{"compound": "single Rh adatom on clean RuO₂(110)", "system": "unreacted on the surface", "method": "RPBE", "remark": "the same calculation in r2SCAN+rVV10 missed its lab check; the slab's magnetism may be an artefact", "energy gain on adsorption of an isolated atom, E(slab) + E(free atom) − E(adatom/slab) [eV]": 2.52}
{"compound": "single platinum adatom on the clean (100) surface of silicon with a p(2×2) buckled-dimer reconstruction", "system": "not restricted to non-reactive adsorption", "method": "r2SCAN+rVV10", "remark": "this method missed its lab check; an atom lies within the surface; it reacts with the surface, and a lower structure may well be missing", "energy gain on adsorption of an isolated atom, E(slab) + E(free atom) − E(adatom/slab) [eV]": 5.67}
{"compound": "single W adatom on α-cristobalite SiO2(101) with 4.9 NH2 per nm²", "system": "unreacted on the surface", "method": "DFT-PBEsol", "remark": "the same calculation in r2SCAN+rVV10 missed its lab check; may include a change of the surface itself; rests on an intact structure that is metastable against reacting with the surface; the surface is metastable, as it has a lower form", "energy gain on adsorption of an isolated atom, E(slab) + E(free atom) − E(adatom/slab) [eV]": 1.27}
{"compound": "single Ta adatom on clean InP(110)", "system": "not restricted to non-reactive adsorption", "method": "HSE06+D3(BJ)//r2SCAN+rVV10", "remark": "the same calculation in r2SCAN+rVV10 missed its lab check; it reacts with the surface, and a lower structure may well be missing", "energy gain on adsorption of an isolated atom, E(slab) + E(free atom) − E(adatom/slab) [eV]": 5.82}
{"compound": "a single Rh adatom on bare α-MoO3(010)", "system": "unreacted with the surface", "method": "HSE06+D3(BJ)//r2SCAN+rVV10", "remark": "the same calculation in r2SCAN+rVV10 missed its lab check; the program warned about an electronic state", "energy gain on adsorption of an isolated atom, E(slab) + E(free atom) − E(adatom/slab) [eV]": 2.91}
{"compound": "a single Rh adatom on monolayer 1T-PtSe2", "system": "unreacted with the surface", "method": "rev-vdW-DF2", "remark": "the same calculation in r2SCAN+rVV10 missed its lab check", "energy gain on adsorption of an isolated atom, E(slab) + E(free atom) − E(adatom/slab) [eV]": 3.38}
{"compound": "atomic Ti on single-layer graphene (isolated adatom)", "system": "unreacted on the surface", "method": "rev-vdW-DF2", "remark": "the same calculation in r2SCAN+rVV10 missed its lab check", "energy gain on adsorption of an isolated atom, E(slab) + E(free atom) − E(adatom/slab) [eV]": 1.78}
{"compound": "single Rh adatom on monolayer h-BN", "system": "unreacted on the surface", "method": "HSE06+D3(BJ)//r2SCAN+rVV10", "remark": "the same calculation in r2SCAN+rVV10 missed its lab check", "energy gain on adsorption of an isolated atom, E(slab) + E(free atom) − E(adatom/slab) [eV]": 0.89}